First-principles data

[PBEsol] copper (Fm3̄m), [11̄0]-oriented step edge on the (110) face, mean for Cu atoms coordinated by 7 atoms within 3.03 Å, non-reconstructed (7 7 1̄) vicinal with single-height steps separating terraces of width 12.5 Å: displacement u_⊥ from the bulk lattice site (normal to the vicinal plane, positive outwards) = -0.11 Å, mean bond-length relaxation (d − d_bulk)/d_bulk = -1.8 %, centroid of the occupied d-projected DOS with respect to E_F = -2.40 eV
[PBEsol] ruthenium (P6₃/mmc), [1̄21̄0] step (for a miscut toward (0001)) on the (101̄1) surface, vicinal surface: (101̄2), unreconstructed, step height: one layer, terrace width: 6.0 Å, terrace termination: short d_12, edge termination: lowest PBEsol energy, min. CN: 7 (Ru), reported site: Ru with CN 9, r_cut = 3.15 Å: displacement u_⊥ from the bulk lattice site (normal to the vicinal plane, positive outwards) = -0.05 Å, mean bond-length relaxation (d − d_bulk)/d_bulk = -0.9 %, centroid of the occupied d-projected DOS with respect to E_F = -2.80 eV